crystal; symmetry; case; functional; remark; net magnetization [Bohr magnetons per atom]; experiment
tetracobalt nitride (Co4N); Pm-3m; -; MS-PBEl; -; 1.3; -
Co2PbF6; P-31m; -; r2SCAN+SOC; -; 0.7; -
InPtNiRu; F-43m; -; hybrid DFT (HSE06); -; 0.6; -
IrNi7; Fm-3m; +3% uniaxial strain along [001]; DFT-PBEsol; doubtful; 0.5; -
B2 cobalt monosilicide; -; -1.5% (001) biaxial strain; DFT-PBEsol; -; 0.2; -
GaFe2Ti; Fm-3m; -0.75% (001) biaxial strain; DFT (r2SCAN); doubtful; 0.9; -
Ni4Pt4CoFe3; Pmm2; sheared by +5.4% between the [001] and [100] axes; DFT-PBEsol; -; 1.2; -
Cu3Ti2; I4/mmm; sheared by +0.75% between the [001] and [100] axes; hybrid DFT (HSE06); -; 0.3; -
Co3RuAg6Cu6; Pm; -; HISS; -; 0.5; -
Ni5Ir; P-62m; +0.75% (0001) biaxial strain; hybrid DFT (HSE06); -; 0.8; -
MnAg2BaTe4; I222; -; hybrid DFT (HSE06); -; 0.4; -
NbCr2TiO8; C222; lattice parameters set to TiV2NbO8 values; SOGGA; -; 0.4; -
MnAgSi; P4/nmm; -; DFT (r2SCAN); -; 0.8; -
Fe7Pd3; C2/m; ferromagnetic (010) planes stacked antiferromagnetically; DFT-PBEsol; -; 0.0; -
manganous oxide (MnO); P63mc; -; DFT-PBEsol; -; 2.5; -
MnCu2Pt2; R-3m; -; HISS; not the ground state; 0.9; -
CuC4N6; P42/mnm; -; DFT (LDA); -; 0.1; -
D019 Co3W; -; -; DFT (r2SCAN); -; 0.4; -
GaCrV2O6; R3; -; DFT-PBEsol; -; 0.1; -
Co3Eu2Ge5; Ibam; -; PBE+U; -; 1.3; -
NiVO4; P2/c; at 6 GPa; WC; -; 0.2; -
InCuRbF6; P-31c; -; hybrid DFT (HSE06); -; 0.1; -
NiCo2Mo3; P-6m2; lattice parameters set to Mo3Ru2Ni values; vdW-DF-cx; -; 0.2; -
VLuNO; P4/mmm; -; PBE0; -; 0.0; -
cubic perovskite NiTlF3; -; (110) plane strained biaxially by +2%, remaining dimensions unchanged; DFT-PBEsol; -; 0.0; unstrained NiTlF3 (6H, P63/mmc): saturation moment per atom 0.084 μB (77 K)
Al3Np; Pm-3m; uniaxial [110] strain of +4.5%, laterally clamped; hybrid DFT (HSE06); not the ground state; 1.0; -
Ni3Pt5; Cmmm; -; DFT (r2SCAN); -; 0.5; -
GaPdRhNi; F-43m; +1% (001) biaxial strain; TM; -; 0.2; -
Co7Ti; Fm-3m; -1.5% (001) biaxial strain; DFT (LDA); -; 0.9; -
CoNb2; P-3m1; lattice parameters set to Nb2Ru values; DFT (r2SCAN); -; 0.5; -
pyrochlore Lu2V2O7; Fd-3m; -; vdW-DF2; -; 0.2; saturation moment per atom 0.169 μB (pyrochlore, 4.2 K)
Pt5AgNi; R3m; -; SOGGA; -; 0.2; -